{"compound": "amorphous In-Ga-Zn-O (In:Ga:Zn = 2:3:1)", "system": "O atom (bonded to 3 Ga; 2.78 Å from the defect) at an O vacancy (charge 0; the missing O was bonded to 1 In and 2 Ga; nearest metals In at 1.3 Å, Ga at 1.8 Å, Ga at 2.4 Å, In at 3.3 Å and Zn at 3.5 Å)", "method": "r²SCAN", "remark": "not checked against measurements; a learned potential made the glass; with the core hole its sign may differ", "initial-state O 1s binding-energy shift (relative to its element's mean in the defect-free film) [eV]": -0.13, "initial-state O 1s binding-energy shift (relative to the same atom without the defect) [eV]": 0.03}
{"compound": "Hdmap adsorbed on Al/Cu-terminated η2-CuAl(001) (axes b < c < a)", "system": "Hdmap: 1-dimethylamino-2-propanol", "method": "optB88-vdW//rev-vdW-DF2", "remark": "the same calculation in rev-vdW-DF2 missed its lab check on binding energies", "harmonic free energy of adsorption at 10 Pa (200 °C) [eV]": -0.15, "harmonic free energy of adsorption at 10 Pa (300 °C) [eV]": 0.14, "harmonic free energy of adsorption at 10 Pa (400 °C) [eV]": 0.42}
{"compound": "wurtzite AlN(0001) thin-film capacitor with its top and bottom Ni(001) electrodes shorted together", "system": "8 cation planes thick, fcc Ni strained to fit the film, abrupt single-domain model, at the interface that the polarization points away from", "method": "r2SCAN+rVV10", "remark": "not checked against measurements; the electrode is strained by up to 5.8%", "areal density of contacts from the film's N to the electrode's Ni [per nm²]": 18.0, "shortest length of contacts from the film's N to the electrode's Ni [Å]": 1.93, "mean length of contacts from the film's N to the electrode's Ni [Å]": 2.10, "areal density of contacts from the film's Al to the electrode's Ni [per nm²]": 18.0, "shortest length of contacts from the film's Al to the electrode's Ni [Å]": 2.57, "mean length of contacts from the film's Al to the electrode's Ni [Å]": 2.68}
{"compound": "HfO2:La,V (6.25 and 6.25 cat%, respectively) in the monoclinic P21/c phase", "system": "zero stress, one Hf28La2V2O64 special quasirandom structure (SQS)", "method": "HSE06 on r2SCAN+rVV10 geometries", "remark": "not checked against measurements", "energy relative to the polar Pca21 phase [meV per formula unit]": -51.0}
{"compound": "bilayer of BiTeCl (Te-Bi-Cl from the bottom) on BiTeCl (Cl-Bi-Te from the bottom) in AcB BcA stacking", "system": "site letters run upward through the stack, cations lowercase and anions uppercase", "method": "rev-vdW-DF2", "remark": "not checked against measurements; sensitive to the choice of valence shells", "energy relative to AcB CaB stacking [meV per unit cell]": 107.01, "interlayer spacing between the facing atomic planes [Å]": 4.019}
{"compound": "otherwise H-saturated Si(001)(2×1)", "system": "reaction P(SiH3)3(g) → P(SiH3)2* + SiH3* (dissociative adsorption) at neighbouring atoms of two dimers in one row (bare Si and bare Si), 2.36 nm² simulation cell", "method": "r2SCAN+rVV10", "length of the new P-Si bond in the product [Å]": 2.28, "length of the new Si-Si bond in the product [Å]": 2.34}
{"compound": "wurtzite GaN", "space_group": "P63mc", "system": "N on Ga's site, charge -2, spin 1, about C1 symmetry, nucleus: N with 1 N at 1.27 Å and 2 Ga at 1.91 to 1.92 Å, 1.27 Å from the atom with the most spin", "method": "r2SCAN on HSE06 geometries", "remark": "the state is in doubt; the ground state is unsure", "quadrupole coupling eQVzz/h of ¹⁴N [MHz]": -1.56, "net spin on the atom (in its Voronoi cell) [electrons]": 0.553}
{"compound": "HBr on the W-ended clean WC(0001) slab", "system": "not dissociated, surface concentration 1.14E14 cm-2", "method": "rev-vdW-DF2", "remark": "the same calculation in r2SCAN+rVV10 missed its lab check; at best metastable, as a reacted form is lower in r2SCAN+rVV10", "adsorption energy (negative if bound) [eV]": -0.47}
{"compound": "pristine NiSi(010) in the Pnma setting with b as the smallest lattice parameter", "system": "C atom (bonded to N and 3 C) of intact adsorbed Ta(NtBu)(NEt2)3, at a coverage of 0.44/nm²", "method": "r2SCAN on r2SCAN+rVV10 geometries", "remark": "the thin slab distorts; the surface is metastable, as it has a lower form", "Bader charge of C (ground state) [e]": 0.48}
{"compound": "zircon-type ZrSiO4", "system": "Sb_{Si}", "method": "DD-RSH-CAM", "remark": "this method missed its lab check", "transition level above valence band (+1/-1) [eV]": 5.01, "transition level below conduction band (+1/-1) [eV]": 2.99}
{"compound": "bimolecular gas-phase exchange In(CH3)3 + TiCl4 → In(CH3)2Cl + Ti(CH3)Cl3", "method": "PBE0-D3(BJ)//ωB97X-D3(BJ)", "remark": "not checked against measurements; part of the path wasn't followed, so the barrier may be higher", "transition-state enthalpy at 298 K (relative to the separated reactants, singlet path) [kJ/mol]": 0.7}
{"compound": "adlayer of OH on the Al-terminated (100) surface of NiAl", "system": "periodic surface cell of 1.0 square nanometres", "method": "r2SCAN+rVV10//rev-vdW-DF2", "remark": "not checked against measurements", "mean formation energy per adsorbate (1.0 per nm², against H2O(g) and H2(g)) [eV]": -2.04, "mean formation energy per adsorbate (4.0 per nm², against H2O(g) and H2(g)) [eV]": -2.07, "mean formation energy per adsorbate (6.0 per nm², against H2O(g) and H2(g)) [eV]": -2.05, "mean formation energy per adsorbate (8.0 per nm², against H2O(g) and H2(g)) [eV]": -1.95, "mean formation energy per adsorbate (10.0 per nm², against H2O(g) and H2(g)) [eV]": -1.92, "mean formation energy per adsorbate (12.1 per nm², against H2O(g) and H2(g)) [eV]": -1.91}
{"compound": "breakdown of adsorbed Al(N(CH3)2)2Cl into surface-bound Al(N(CH3)2)Cl and N(CH3)2 fragments on the aluminum-terminated (10-11) face of Ni2Al3", "method": "rev-vdW-DF2", "remark": "this method puts whole depositions too far uphill", "reaction energy (each species adsorbed separately) [eV]": 0.21}
{"compound": "ditantalum nitride", "space_group": "P-31m", "system": "V impurity, chemical-potential range limited by precipitation of the pure elements or by vacancies forming spontaneously, without other compounds as competing phases", "method": "PBEsol on r2SCAN geometries", "remark": "the same calculation in r2SCAN missed its lab check", "equilibrium activation energy of diffusion by Ta vacancies, from its most stable site (Ta-rich) [eV]": 6.16, "equilibrium activation energy of diffusion by Ta vacancies, from its most stable site (N-rich) [eV]": 4.57}
{"compound": "interstitial H in non-crystalline In-W oxide of metal ratio In:W = 14:1", "system": "model 5 (156 atoms/cell)", "method": "r²SCAN", "remark": "a learned potential made the glass; the activation energy is too high, to judge by measurements on In-Ga-Zn oxides", "long-range migration barrier from the deepest site (charge +1) [eV]": 1.43}
{"compound": "pre-reaction complex of the gas-phase protonolysis Sc(N(CH3)2)3 + CH3OH → Sc(N(CH3)2)2(CH3O) + HN(CH3)2", "system": "total electron spin 0", "method": "ωB97M-V//ωB97X-D3(BJ)", "remark": "not checked against measurements", "enthalpy at 298 K relative to the separated reactants [kJ/mol]": -93.2}